Simulation summary

According to HSE, the Sn<sub>Hf</sub>-H<sub>i</sub> complex in monoclinic HfO<sub>2</sub> [P2<sub>1</sub>/c] (M<sub>tot</sub> = 0 μ_B at q = -1, M<sub>tot</sub> = 1 μ_B at q = -2, metastable state at q = -2) (remark: one charge is never the lowest (negative U); the pair isn't bound at some charges) has a generalised configuration coordinate offset ΔQ between the -1 and -2 charge states of 2.11 amu^½ Å and a maximum atomic displacement between charge states -1 and -2 of 0.22 angstrom.
According to HISS, the Zn<sub>Si</sub>-Cu<sub>i</sub> complex in Si (spin magnetic moments of 2 and 1 μB in charge states +1 and 0, respectively) (remark: the spin is unsure) has a generalised configuration coordinate offset ΔQ between the +1 and 0 charge states of 1.66 amu^½ Å and a maximum atomic displacement between charge states +1 and 0 of 0.15 angstrom.